When the point defect Cr_Si in TiSi (titanium silicide) in Pnma (chemical potentials bounded by the elemental phases or spontaneous vacancy formation, competing compounds not considered) is calculated with RPBE on r2SCAN geometries (remark: not checked against measurements), the dissolution energy of Cr from bulk Cr (Ti-rich) is 0.83 eV and the dissolution energy of Cr from bulk Cr (Si-rich) is 2.31 eV.